## TiN(111) with a complete O monolayer at the would-be N positions and 1/3 ML of H bound to O, Xe atom (no bond to the surface) of reacted XeF2 (split into Xe (with no bond to the surface) and 2 × F (on Ti)), coverage 1.08 × 10¹⁴ cm⁻²
r2SCAN ΔSCF on r2SCAN+rVV10 geometries results
remark: not checked against measurements; an idealized termination; other products may be lower
initial-state Xe 3d5/2 binding energy shift (vs. Xe bound to 2 F in gaseous XeF2, work function of the adsorbate-free surface added): -3.66 eV